DFT (r2SCAN) gives RbSr3Ge2Ta2O12 [#224] a density of 7.21 g/cm³, a cohesive energy of 5.88 eV/atom and a states at Fermi level of 0.226 per eV per atom. DFT (r2SCAN) gives Y13Hf16N30 [#164] a volume of 12.8 Å³ per atom.